First-principles data

Compound	Space group	Method	Energy width ΔE of the hyperbolic window [eV]	⟨ε$_2$^inter⟩ (800–2500 nm)
ScNbGaC	P-6m2	r2SCAN	0.02	22
Sc$_2$Zr$_2$Zn	I4/mmm	r2SCAN	0.00	47
Pd2HfIn	P4/mmm	r2SCAN	0.00	29
FeCo	Imma	r2SCAN	0.00	15
AgZnGaAl$_2$	P2$_1$/m	r2SCAN	0.00	87
Ho$_2$NiSn$_6$	Cmmm	r2SCAN	0.00	38
Sc$_2$Pd$_8$Au	C2/m	r2SCAN	0.00	36
IrPd$_3$In$_4$	P4/mmm	r2SCAN	0.00	19
Zr$_2$TaMn	P4mm	r2SCAN	0.00	46
NiCu$_5$Zn	Cm	r2SCAN	0.00	17
ZrW6Mo5	Immm	r2SCAN	0.00	39
Sc4BCl6	Pbam	r2SCAN	0.51	0.96
Zr3PtC	Cmcm	r2SCAN	0.00	39
Cu2PdTe2Se	C2/m	r2SCAN	0.04	30
ordered ScTe$_{0.5}$Se$_{0.5}$	P6$_3$/mmc	r2SCAN	0.00	30
Mg6Zn5In	P2/m	r2SCAN	0.00	52
Sc$_3$Mg$_3$PdPt$_2$	P-62m	r2SCAN	0.00	42
Y$_3$Au$_4$Zn$_4$	Immm	r2SCAN	0.00	41
Sr$_2$Au$_3$Al	Pmm2	r2SCAN	0.43	32
CaCu$_2$Si$_2$	P4/nmm	r2SCAN	0.00	22
TiCu$_4$Zn	Pmmm	r2SCAN	0.00	43
Ca$_3$LaRh	C2/m	r2SCAN	0.00	32
ZnIn12Bi3	P4/mmm	r2SCAN	0.00	91
Ca$_2$GaBi$_4$	I4/mmm	r²SCAN+rVV10	0.00	33